When MoSi2-type Ti2Pd in I4/mmm (+0.5% uniaxial strain along [001]) is calculated with r2SCAN, the mean lateral strain ε_lat is -0.192 %.
When rhombohedral Bi2Se3 in R-3m (+1.5% strain applied along the [1-100] axis) is calculated with HSE06+D3, the mean lateral strain ε_lat is -0.430 %.
When In3Al2P2Sb3 in R3m (+1.2% uniaxial strain along [1-100]) is calculated with r2SCAN, the mean lateral strain ε_lat is -0.300 %.
When tetragonal CoMo2 in I4/mcm (-2.25% strain applied along the [110] axis) is calculated with r2SCAN, the mean lateral strain ε_lat is 0.785 %.